compound & symmetry & system & method & remark & depth of empty surface states below the conduction band minimum [eV] & mean in-plane tensile surface stress [N/m] \\
\hline
BiO4Zr & P-1, No. 2 & (010)-oriented surface, terminated by half a layer of O over half a layer of O and Bi & DFT (r2SCAN) & - & 0.22 & 1.0 \\
Ba3FeN3 & P6_3/m, No. 176 & (10-11)-oriented surface, terminated by Ba over Ba and N & DFT (r2SCAN) & - & 0.17 & 0.1 \\
lisiguangite (BiCuPtS3) & - & (100)-oriented surface, terminated by Bi over Cu, 3 S, Bi, 2 Pt, Cu and 3 S & DFT (r2SCAN) & - & 0.20 & 0.2 \\
BaF4Fe & Cmc2_1, No. 36 & (110)-oriented surface, terminated by F over Ba & r²SCAN+U & - & 0.37 & 0.1 \\
CoDy2O14S2Te2 & P-1, No. 2 & (001)-oriented surface, terminated by half a layer of Co over O & r²SCAN+U & 4f levels left out & 0.97 & -0.1 \\
Cu2O5W & C2/m, No. 12 & (40-1)-oriented surface, terminated by O (out of 5 O) over CuW0.5 (out of Cu4W2), 1.5 O (out of 5 O), 3.5 O (out of 5 O), Cu3W1.5 (out of Cu4W2), 4 O (out of 5 O) and 5 O & DFT (r2SCAN) & - & 0.54 & 0.9 \\
AsGa4P3 & P-43m, No. 215 & (100)-oriented surface, terminated by half a layer of AsP over 2 Ga & DFT (r2SCAN) & - & 0.25 & 1.5 \\
Al2Ba3N4 & Pnna, No. 52 & (011)-oriented surface, terminated by half a layer of N over half a layer of Al, half a layer of N and Ba & DFT (r2SCAN) & - & 1.14 & 0.7 \\
AgPSr & P6_3/mmc, No. 194 & (10-12)-oriented surface, terminated by AgP over 2 Sr & DFT (r2SCAN) & - & 0.34 & 0.0 \\
sodium hydroxide & P2_1/m, No. 11 & (001)-oriented surface, terminated by H over O & r²SCAN+rVV10 & - & 0.82 & 0.5 \\
AgGdSe2 & I4_1md, No. 109 & (100)-oriented surface, terminated by AgGdSe2 over AgGdSe2 & r²SCAN+rVV10 & - & 0.20 & 1.1 \\
hexagonal barium titanium oxide & P6_3/mmc, No. 194 & (10-10)-oriented surface, terminated by half a layer of Ba2Ti2 over O & DFT (r2SCAN) & - & 0.97 & -1.3 \\
β-TeO2 & Pbca & (001) surface, ending in Te over 2 O & r²SCAN+rVV10 & - & 0.19 & -0.1 \\
AgF4OV & P2_1/c, No. 14 & (100)-oriented surface, terminated by F over AgO & DFT (r2SCAN) & - & 0.15 & 0.7 \\
wurtzite aluminum antimonide & - & (10-10)-oriented surface, terminated by AlSb over AlSb & r²SCAN+rVV10 & - & 0.21 & 0.5 \\
barium nickel tantalate & P-3m1, No. 164 & (0001)-oriented surface, terminated by half a layer of Ni over Ba & r²SCAN+U & - & 1.23 & -1.3 \\
AlLa3MnS7 & P6_3, No. 173 & (10-10)-oriented surface, terminated by half a layer of Mn over S & DFT (r2SCAN) & - & 0.11 & 0.1 \\
GdNaO2 & I4_1/amd, No. 141 & (100)-oriented surface, terminated by GdNaO2 over GdNaO2 & DFT (r2SCAN) & - & 0.76 & 1.5 \\
Ca2PO3N & Pnma & (001) surface, ending in Ca over 2 O & DFT (r2SCAN) & - & 1.59 & 0.6 \\
BaFeN2 & Cmce, No. 64 & (010)-oriented surface, terminated by Ba over 2 N & DFT (r2SCAN) & The ionisation energy lies outside the usual range, so it may be wrong & 0.10 & 1.1 \\
BaO5Y2Zn & Pnma, No. 62 & (100)-oriented surface, terminated by 2 O over Y & DFT (r2SCAN) & - & 0.65 & -0.1 \\
K2NaGaP2 & Ibam & (010) surface, ending in K over P & r²SCAN+rVV10 & - & 0.46 & 0.4 \\
potassium amide & P2_1/m, No. 11 & (110)-oriented surface, terminated by H over H and KN & r²SCAN+rVV10 & - & 0.36 & 0.1 \\
CuF4Zn & C2/c, No. 15 & (110)-oriented surface, terminated by F over half a layer of Cu and F & DFT (r2SCAN) & - & 0.66 & 0.5 \\